Computed values

SnSi (P63mc) by DFT-HSE06 -> theoretical band gap 0.71 eV
scandium monotelluride(100) slab (Fm-3m) by r2SCAN+rVV10 -> surface energy 0.43 J/m2
O<sub>6</sub>Ti<sub>2</sub>V (P4<sub>2</sub>/mnm) by Meep, on r2SCAN+U with the gap of HSE06 -> wire-grid extinction ratio at 248 nm 36.6 dB, wire-grid transmittance at 248 nm 38 %
CuLa<sub>2</sub>O<sub>6</sub>Th (P4/mmm) by DFT-r2SCAN -> bulk modulus 154 GPa
Al<sub>6</sub>GaSb<sub>7</sub> (P6<sub>3</sub>) by DFT-r2SCAN -> theoretical least direct gap 1.23 eV
kyanite (Al<sub>2</sub>O<sub>5</sub>Si), temperature: 600 by DFT-HSE06 -> lattice thermal conductivity along c at 600 K by the Boltzmann equation in HSE06 10.61 W/(m K)
AgCuGeHgTe<sub>4</sub> (I-4) by r2SCAN+rVV10 -> shear modulus 17 GPa, Young's modulus 47 GPa
BiLa<sub>6</sub>Mg<sub>23</sub> (Fm-3m) by DFT-r2SCAN -> formation energy -0.21 eV/atom
B<sub>2</sub>SSe (P2<sub>1</sub>3) by DFT-HSE06 -> theoretical band gap 0.92 eV
dimolybdenum boride(001) slab (I4/m) by DFT-r2SCAN -> surface energy 3.04 J/m2
Ge<sub>3</sub>MnO<sub>8</sub>(310) slab (Immm) by DFT-r2SCAN -> surface energy 1.45 J/m2
Bi<sub>2</sub>Pb<sub>2</sub>SSe<sub>2</sub>Te<sub>2</sub>(0001) slab (P-3m1) by r2SCAN+rVV10 -> ionization potential 5.61 eV